DFT results

At the r2SCAN+rVV10 with HSE06 band edges level, a Ca(OH)2/ZrSSe heterobilayer (remark: this method failed a lab check: barrier for holes) shows a valence band lineup (ZrSSe measured from Ca(OH)2) of -0.145 eV.
According to r2SCAN+rVV10, F-43m ZnTe(110) on Fd-3m ZnGa2O4(110) has an interfacial work of separation of 0.946 J m-2, a shortest film–substrate distance of 1.97 Å and an interface dipole potential of -0.0987 eV.
According to r2SCAN+rVV10 with HSE06 band edges, the cubic RuSi(110)/orthorhombic ScAlN2(010) [wurtzite (10-10)] heterojunction has a valence band lineup (RuSi measured from ScAlN2) of 2.36 eV and a conduction band lineup (RuSi measured from ScAlN2) of -1.15 eV.
According to r2SCAN meta-GGA, CuAu-I GaAlAs2 has a compression modulus of 74 GPa.